First-principles data

We ran r²SCAN on Ti₆Nb₂VZn₃ in Cmmm, orthorhombic (-1.2% (001) biaxial strain) and found that its density of states within about 0.4 eV of the Fermi energy is 1.237 states/eV per atom, its energy difference ΔE with respect to the unstrained lattice is 1.861 meV per atom and its mean in-plane normal stress in the tension-positive convention is -1.808 GPa.
When TaNbBi₂ in Pmm2, orthorhombic is calculated with r²SCAN, the volumetric mass density is 12.53 g/cm³, the mean nearest-neighbour distance is 2.869 Å, the lattice parameter along the a axis is 3.818 Å, the length of lattice vector b is 3.818 Å, the unit cell dimension c is 12.58 Å and the mean distance between the bismuth site and the 6 closest atoms is 2.876 Å.